DFT results

PET-MAD-S 1.6 (machine-learned potential) gives BaInP [P4/nmm, tetragonal] an atomic volume of 33.4 Å³/atom.

r2SCAN+rVV10 gives the (110) surface of Cs2TlMnCl6 [Fm-3m] (7.5 Å film) an ionization energy of 6.04 eV.

DFT-LDA predicts that a (0001) film of Fe2Co2Ge (about 12 Å thick (on the ordered crystal's own axes)) has an E_vac − E_F of 4.46 eV.

MACE-MPA-0 (machine-learned potential) predicts that SnTe [P63/mmc, hexagonal] has an E_form of -0.28 eV atom⁻¹. In experiments on SnTe (cubic, Fm-3m), the formation enthalpy is -61.1 kJ/mol.

HSE06 hybrid DFT gives a (100)-oriented film of FeCo4Ge (about 15 Å thick, orientation given in the ordered crystal's axes, with nickel in place of the outermost cobalt) (remark: doubtful) an E_vac − E_F of 3.91 eV.

r2SCAN meta-GGA predicts that a neutral Te-on-Sn antisite (site 2 of 2) in PbSn3Te4 [Cmmm] (32-atom cell, from the pure elements) (remark: doubtful) has an E_form of 1.44 eV.

rVV10 gives ordered W0.4Mo0.6Se2 [Cm, monoclinic] (remark: doubtful) an electron effective mass m* of 0.63 m_0.

HISS gives Sc3CuAl2 [P4/mmm, tetragonal] an average DOS within approximately ±0.2 eV of the Fermi level of 0.446 states/eV per atom.

r2SCAN meta-GGA predicts that Mg3TiRh4(10-10) [R-3m, rhombohedral] (3.8 Å thick film) has an average distance from each atom to its closest neighbor of 2.485 angstrom, a slab thickness between the outermost nuclei of 3.471 angstrom and a minimum interatomic distance of 2.229 angstrom.

DFT-LDA gives Heusler MgPd2Sb(1 1 0) (6.8 Å thick film) an average DOS within approximately ±0.2 eV of the Fermi level of 0.556 states/eV per atom.

HSE03 predicts that ScZrRuFe(1 1 0) [F-43m, cubic] (6.7 Å thick film) has a calculated E_gap of 0.00 eV.

HSE06 hybrid DFT predicts that YZr3C2S2(11-20) [P3m1, trigonal] (6.9 Å thick film) (remark: doubtful: it includes the strain energy of another functional's geometry) has a surface energy σ of 2.09 J m⁻².

v2-sregTM gives the (010) surface of Ca2YAu3 [Cmmm] (15.2 Å film) an E_vac − E_F of 3.06 eV.

PBEsol+U predicts that the (101) surface of CaCoF4 [I41/a] (9.4 Å film) has a max. atomic spin moment m_s of 2.745 μB.

HSE06 hybrid DFT predicts that LaNiCuGa(11-20) [R3m, rhombohedral] (6.3 Å thick film) has a calculated E_gap of 0.00 eV.

r2SCAN meta-GGA predicts that SrAgTaS4(1 0 0) [P21/m, monoclinic] (11.8 Å thick film) has an electron affinity (EA) of 4.02 eV.

PBEsol+SOC gives Pt2Si [P31m, trigonal] an average DOS within approximately ±0.4 eV of the Fermi level of 0.207 states/eV per atom.

DFT (PBEsol) predicts that Si on the Ga site in LiCuGa2Se4 [I-42m, tetragonal] (site fraction 1/10) has a calculated maximum gap around the Fermi energy of 0.423 eV and a calculated energy separation between the highest filled and lowest empty states of 0.000 eV.

DFT (PBEsol) gives ordered In0.8Al0.2P0.4Sb0.6(0 1 0) [Cm, monoclinic] (6.5 Å thick film) a surface energy σ of 0.55 J m⁻².

DFT (PBEsol) gives Fe on the Mn site in MnCoO4 [Imma, orthorhombic] (site fraction 1/4) a ΔE_sub of 1.15 eV.

HSE06 hybrid DFT predicts that Hf4VN4(1 0 0) [I4/m, tetragonal] (6.9 Å thick film) has an average DOS within approximately ±0.2 eV of the Fermi level of 0.300 states/eV per atom.

optB86b-vdW gives LaAl4 [Immm, orthorhombic] an average DOS within approximately ±0.4 eV of the Fermi level of 0.491 states/eV per atom.

PBEsol+D3 gives the neutral P vacancy (next to 3 Al and 1 Ga) in ordered Ga0.5Al0.5P [P3m1, trigonal] (36-atom host supercell, chemical potentials taken from the elemental phases) (remark: doubtful: it includes the strain energy of another functional's geometry) an E_form of 4.03 eV.

BEEF-vdW predicts that Y2Ni2Cu3(1 0 0) [C2/m, monoclinic] (4.4 Å thick film) has an average DOS within approximately ±0.2 eV of the Fermi level of 0.470 states/eV per atom.